Calculated properties

Task: estimate the B2GP-PLYP-D3(BJ)//ωB97X-D3(BJ) result for the gas-phase ion-pair formation e⁻ + InMe(OH) → InMe⁺ + OH⁻ + e⁻ (remark: not checked against measurements).
Answer: thermochemical threshold energy at 0 K 8.00 eV

Q: What does PBE0-D3(BJ)//ωB97X-D3(BJ) give for the gas-phase ion-pair formation e⁻ + MoCp2F → MoCp2⁺ + F⁻ + e⁻ (remark: not checked against measurements)?
A: The thermochemical threshold energy at 0 K is 6.93 eV.

Q: What does PBE0-D3(BJ)//ωB97X-D3(BJ) give for the appearance of P⁺ from gas-phase PS under electron impact (co-products: S + 2 e⁻) (remark: not checked against measurements)?
A: The thermochemical threshold energy at 0 K is 15.01 eV.

Task: estimate the B2GP-PLYP-D3(BJ)//ωB97X-D3(BJ) result for the gas-phase dissociative ionization e⁻ + Ni(OH)(Me-amd) → Ni(OH)⁺ + Me-amd + 2 e⁻ (Me-amd: N,N'-dimethylacetamidinato) (remark: not checked against measurements).
Answer: thermochemical threshold energy at 0 K 12.26 eV

Q: What does ωB97M-V//ωB97X-D3(BJ) give for electron-impact ion-pair formation from gas-phase C<sub>2</sub>H<sub>5</sub>Br giving CH<sub>3</sub>CHBr⁺ and H⁻ (parent molecule: bromoethane) (remark: not checked against measurements)?
A: The thermochemical threshold energy at 0 K is 11.10 eV.

Task: estimate the ωB97M-V//ωB97X-D3(BJ) result for the gas-phase reaction e + SbH<sub>2</sub>Br → SbH<sub>2</sub> + Br⁺ + 2e (remark: not checked against measurements).
Answer: thermochemical threshold energy at 0 K 14.31 eV

Task: estimate the CCSD(T)//ωB97X-D3(BJ) result for the I-loss channel forming GeBr<sub>2</sub>⁻ in DEA to gaseous GeBr<sub>2</sub>I (remark: not checked against measurements).
Answer: thermochemical threshold energy at 0 K -0.83 eV

Q: What does ωB97M-V//ωB97X-D3(BJ) give for the gas-phase dissociative ionization e⁻ + Ta(OMe) → Ta + OCH3⁺ (rearranged) + 2 e⁻ (remark: not checked against measurements; includes a large, rough spin-orbit shift; an atom's spin-orbit lowering may be too small)?
A: The thermochemical threshold energy at 0 K is 11.39 eV.

Task: estimate the B2GP-PLYP-D3(BJ)//ωB97X-D3(BJ) result for dissociative electron attachment to gas-phase ReO<sub>2</sub>(NH<sub>2</sub>) forming NH<sub>2</sub>⁻ and ReO<sub>2</sub> (remark: not checked against measurements).
Answer: thermochemical threshold energy at 0 K 4.17 eV

Task: estimate the r2SCAN-D4//ωB97X-D3(BJ) result for the gas-phase reaction e + SnClBr<sub>3</sub> → SnClBr<sub>2</sub> + Br⁺ + 2e (remark: not checked against measurements).
Answer: thermochemical threshold energy at 0 K 14.73 eV

Task: estimate the r2SCAN-D4//ωB97X-D3(BJ) result for the gas-phase dissociative electron attachment e⁻ + SiCl2(OtBu) → SiCl2⁻ + OtBu (remark: not checked against measurements).
Answer: thermochemical threshold energy at 0 K 1.88 eV

Q: What does r2SCAN-D4//ωB97X-D3(BJ) give for the dissociative attachment process e + BHCl → Cl⁻ + BH in the gas phase (remark: not checked against measurements)?
A: The thermochemical threshold energy at 0 K is 1.40 eV.

Q: What does B2GP-PLYP-D3(BJ)//ωB97X-D3(BJ) give for the gas-phase ion-pair formation e⁻ + NiCl2(SMe2) → NiCl2⁻ + Me2S⁺ + e⁻ (remark: not checked against measurements)?
A: The thermochemical threshold energy at 0 K is 6.25 eV.

Q: What does PBE0-D3(BJ)//ωB97X-D3(BJ) give for the gas-phase dissociative ionization e⁻ + Hf(NMe2)2(OMe) → Hf(NMe2)2⁺ + OCH3 + 2 e⁻ (remark: not checked against measurements)?
A: The thermochemical threshold energy at 0 K is 10.51 eV.

Task: estimate the r2SCAN-D4//ωB97X-D3(BJ) result for the gas-phase ion-pair formation e⁻ + CH2=C=O → CHCO⁺ + H⁻ + e⁻ (parent molecule: ketene) (remark: not checked against measurements).
Answer: thermochemical threshold energy at 0 K 13.46 eV

Task: estimate the B2GP-PLYP-D3(BJ)//ωB97X-D3(BJ) result for the gas-phase reaction e + AsOBr<sub>3</sub> → AsOBr<sub>2</sub> + Br⁺ + 2e (remark: not checked against measurements).
Answer: thermochemical threshold energy at 0 K 14.00 eV

Q: What does r2SCAN-D4//ωB97X-D3(BJ) give for the gas-phase dissociative ionization e⁻ + BBr2(SH) → BBr2 + SH⁺ + 2 e⁻ (remark: not checked against measurements)?
A: The thermochemical threshold energy at 0 K is 14.63 eV.

Q: What does B2GP-PLYP-D3(BJ)//ωB97X-D3(BJ) give for the gas-phase dissociative ionization e⁻ + SnCl2(NEtMe) → SnCl2⁺ + NEtMe + 2 e⁻ (remark: not checked against measurements)?
A: The thermochemical threshold energy at 0 K is 11.04 eV.

Task: estimate the ωB97M-V//ωB97X-D3(BJ) result for the gas-phase dissociative ionization e⁻ + IrCp(PF3) → IrCp + PF3⁺ + 2 e⁻ (remark: not checked against measurements; a ground state's spin is unsure).
Answer: thermochemical threshold energy at 0 K 14.15 eV

Task: estimate the PBE0-D3(BJ)//ωB97X-D3(BJ) result for the dissociative attachment process e + SO<sub>2</sub> → O⁻ + SO in the gas phase (remark: not checked against measurements).
Answer: thermochemical threshold energy at 0 K 3.94 eV

Task: estimate the B2GP-PLYP-D3(BJ)//ωB97X-D3(BJ) result for the gas-phase dissociative electron attachment e⁻ + (CF3CO)2O → CF3C(O)OCO⁻ (as loosely held pieces) + CF3 (parent molecule: trifluoroacetic anhydride) (remark: not checked against measurements).
Answer: thermochemical threshold energy at 0 K -0.51 eV

Task: estimate the PBE0-D3(BJ)//ωB97X-D3(BJ) result for the N-loss channel forming CHCC⁻ in DEA to gaseous HC<sub>3</sub>N (parent molecule: cyanoacetylene) (remark: not checked against measurements; a ground state's spin is unsure).
Answer: thermochemical threshold energy at 0 K 6.31 eV

Q: What does ωB97M-V//ωB97X-D3(BJ) give for the dissociative attachment process e + SiFClBr<sub>2</sub> → F⁻ + SiClBr<sub>2</sub> in the gas phase (remark: not checked against measurements)?
A: The thermochemical threshold energy at 0 K is 3.16 eV.

Task: estimate the ωB97M-V//ωB97X-D3(BJ) result for the Cl-loss channel forming SeH⁻ in DEA to gaseous SeHCl (remark: not checked against measurements).
Answer: thermochemical threshold energy at 0 K 0.42 eV